Calculated properties

The C–H complex (C_As–H_i) in cubic AlAs (charge -2, atom: As with 4 Al at 2.44 to 2.74 Å, 3.8 Å from the defect) was studied in DFT-r2SCAN, where its ground-state partial charge on arsenic from Bader analysis equals -1.93 e and its shift in the QTAIM atomic charge of As from its value in the defect-free crystal equals 0.06 e.